* TaSnPt₂Se₈ in Pm, 2D sheet, 1 layer: r²SCAN+D3(BJ) average nearest-neighbor distance 2.537 angstrom, vertical height h between the lowest and highest atoms 3.211 angstrom, unit-cell edge length a 3.678 angstrom, length of lattice vector b 12.93 angstrom
* Cs₂TiP₂ in Ibam, vanadium atom occupying a titanium lattice site, 1 in 6: HSE theoretical widest DOS gap near the Fermi level E_F 0.760 eV, theoretical HOMO-LUMO gap 0.760 eV, net μ_spin per cell 1 Bohr magnetons, maximum atom-resolved spin moment 0.941 Bohr magnetons
* C40 chromium disilicide, cobalt atom occupying a silicon lattice site (Co_Si), 1 in 18: PBEsol+DMFT largest lasting magnetic moment of any d shell in the paramagnetic regime 0.583 Bohr magnetons, largest instantaneous d-shell moment m_inst 1.909 Bohr magnetons
* TaNb₂N₃ in Imm2, vanadium atom occupying a niobium lattice site (site 2 of 2), 1 in 8: r²SCAN+D3(BJ) DOS within ~0.4 eV of E_F 0.106 states/eV per atom
* Ce₄N₂Se₃ in C2/c: HSE maximum atom-resolved spin moment 0.916 Bohr magnetons
* YNi₂SiP in I4mm: GGA-PBEsol E_form -1.06 eV atom⁻¹
* TaCo2Al in Fm-3m, Y substituting for Ta, 1 in 8: r²SCAN substitution energy E_sub 1.20 eV
* FeBi2O6 in P42/mnm: GGA-PBEsol DOS within ~0.4 eV of E_F 0.393 states/eV per atom, spin polarisation near the Fermi level -10.69 %, maximum atom-resolved spin moment 1.723 Bohr magnetons
* tetragonal spinel ZnV₂O₄, copper atom occupying a zinc lattice site (Cu_Zn), 1 in 4: r²SCAN (remark: not the ground state) unit-cell edge length a 5.909 angstrom, unit-cell edge length c 8.373 angstrom, average bond length at the dopant site (4 nearest neighbors) 1.984 angstrom, ΔV/V (per-atom volumes) -0.484 %
* rhombohedral barium bismuth oxide, tin atom occupying a bismuth lattice site (Sn_Bi) (site 1 of 2), 1 in 6: GGA-PBEsol substitution energy E_sub -1.77 eV
* CuAlSe2 in P42/m, (101) surface, 8.3 Å film: HSE CBM depth below vacuum 3.16 eV
* perovskite strontium hafnium sulfide(100), 3.5 Å film: HISS+SOC theoretical energy gap 1.94 eV
* Sc₅ZrN₆(010) in C2/m, 4.8 Å film: GGA-PBEsol workfunction 2.82 eV
* Sc₃Sn₄Si in P6̄: MS2 (remark: doubtful: it includes the strain energy of another functional's geometry) E_form -0.46 eV atom⁻¹
* Ti₃Cu₄ in I4/mmm, magnesium atom occupying a titanium lattice site (Mg_Ti) (10-fold site), 1 in 15: BEEF-vdW DOS within ~0.4 eV of E_F 0.572 states/eV per atom, spin polarisation near the Fermi level 0.77 %, net μ_spin per cell 0.616 Bohr magnetons, maximum atom-resolved spin moment 0.118 Bohr magnetons
* Y₆GeP₂Se₃ in P1̄, neutral phosphorus vacancy (V_P), 36-atom cell: BEEF-vdW DOS within ~0.4 eV of E_F 0.334 states/eV per atom
* Sc₄FeCo₃(100) in I4/mmm, 8.7 Å film: r²SCAN (remark: doubtful) spin polarisation near the Fermi level -39.26 %
* zinc tungsten oxide in P2/c, germanium atom occupying a tungsten lattice site (Ge_W), 1 in 4: r²SCAN (remark: doubtful) substitution energy E_sub 6.65 eV
* Ca₄PdAg in P4/mmm, neutral silver on the palladium site (Ag_Pd), 24-atom cell: r²SCAN DOS within ~0.4 eV of E_F 0.615 states/eV per atom
* SnGe5Si8 in Cm, neutral Ge vacancy (next to 1 Ge, 1 Si and 2 Sn), 42-atom cell, from the pure elements: PET-OMat-S (machine-learned potential) E_form 1.50 eV
* Cs2GeF2Cl4 in I4/mmm: DD-PBE0 theoretical widest DOS gap near the Fermi level E_F 6.743 eV, theoretical HOMO-LUMO gap 6.743 eV
* YNi2Zn in Pmma, (001) surface, 6.5 Å film: HSE (remark: doubtful) workfunction 3.46 eV
* BaSrS₂O₈ in P3̄m1, nitrogen atom occupying an oxygen lattice site (N_O) (1-fold site), 1 in 24: r²SCAN net μ_spin per cell 1 Bohr magnetons, maximum atom-resolved spin moment 0.510 Bohr magnetons
* strontium selenite in Pnma, sulfur atom occupying a selenium lattice site (S_Se), 1 in 8: HSE theoretical widest DOS gap near the Fermi level E_F 5.073 eV, theoretical HOMO-LUMO gap 5.073 eV